Calculated properties

With DFT-r2SCAN, we obtain for Co<sub>8</sub>Mg<sub>3</sub>Sc in #156 a bulk modulus B<sub>0</sub> of 129 GPa.
With DFT-r2SCAN, we obtain for CrLa<sub>2</sub>O<sub>6</sub> in #15 a bulk modulus B<sub>0</sub> of 109 GPa.
Calculations on PtRhO2 in R-3m with DFT-r2SCAN yield a bulk modulus B<sub>0</sub> of 226 GPa.
Calculations on Fe3Ni in Cmmm with DFT-r2SCAN yield a bulk modulus B<sub>0</sub> of 182 GPa.
Calculations on GaKAs<sub>2</sub>O<sub>7</sub> in #2 with DFT-r2SCAN yield a bulk modulus B<sub>0</sub> of 54 GPa.
Calculations on Cs2AgCl3 in Pnma with r2SCAN+rVV10 yield a bulk modulus B<sub>0</sub> of 19 GPa.
With DFT-r2SCAN, we obtain for Hf2MnPt in P4/mmm a bulk modulus B<sub>0</sub> of 187 GPa.
With r2SCAN+rVV10, we obtain for La6AsP3Se2 in C2/m a bulk modulus B<sub>0</sub> of 77 GPa.
With r2SCAN+rVV10, we obtain for CdBaOSe in #186 a bulk modulus B<sub>0</sub> of 54 GPa.
With DFT-r2SCAN, we obtain for NbTaS in #129 a bulk modulus B<sub>0</sub> of 86 GPa.
Calculations on Ti<sub>3</sub>SiC in #62 with DFT-r2SCAN yield a bulk modulus B<sub>0</sub> of 169 GPa.
Calculations on Al<sub>3</sub>Fe<sub>2</sub>Ti<sub>3</sub> in #189 with DFT-r2SCAN yield a bulk modulus B<sub>0</sub> of 113 GPa.
With DFT-r2SCAN, we obtain for LaPd4Au in Cmmm a bulk modulus B<sub>0</sub> of 137 GPa.
With DFT-r2SCAN, we obtain for Ga<sub>2</sub>Rh<sub>4</sub>NiSc in #123 a bulk modulus B<sub>0</sub> of 199 GPa.
With r2SCAN+U, we obtain for Cs2CoO3 in Cmce a bulk modulus B<sub>0</sub> of 32 GPa.
Calculations on Mo<sub>3</sub>NaRbO<sub>10</sub> in #62 with DFT-r2SCAN yield a bulk modulus B<sub>0</sub> of 38 GPa.